Calculated properties

Task: estimate the r²SCAN result for Zr8Zn7Cu [#65] (middle pair) (remark: doubtful).
Answer: interaction energy of the pair (negative for attraction) 0.060 eV

Q: What does MACE-MPA-0 (machine-learned potential) give for Sr4Zn3SF13 [#189] (middle pair) (remark: doubtful: the cell's symmetry or starting geometry may have kept it from a lower structure)?
A: The interaction energy of the pair (negative for attraction) is 0.382 eV.

Q: What does r²SCAN give for Y7RuO12 [#1] (middle pair) (remark: doubtful: the cells may differ in a second way, such as a distortion that only some of them made, so their differences needn't come from the stated change)?
A: The interaction energy of the pair (negative for attraction) is -0.121 eV.

Q: What does HSE06 give for Ru8PtRh3 [#5] (far pair) (remark: doubtful: it includes the strain energy of another functional's geometry)?
A: The interaction energy of the pair (negative for attraction) is 0.167 eV.

Task: estimate the HSE06 result for Pt8ZrSn7 [#25] (middle pair) (remark: doubtful: it includes the strain energy of another functional's geometry).
Answer: interaction energy of the pair (negative for attraction) 0.007 eV

Task: estimate the optPBE-vdW result for Ag9Ga2Sn16 [Cm] (close pair) (remark: doubtful: it includes the strain energy of another functional's geometry).
Answer: interaction energy of the pair (negative for attraction) -0.108 eV

Q: What does MS1 give for Al12GeP7As2Sb2 [#1] (far pair) (remark: doubtful: it includes the strain energy of another functional's geometry)?
A: The interaction energy of the pair (negative for attraction) is -0.035 eV.

Task: estimate the LDA result for HfNb5Mn4Ru2 [#107] (far pair) (remark: doubtful: it includes the strain energy of another functional's geometry).
Answer: interaction energy of the pair (negative for attraction) -0.200 eV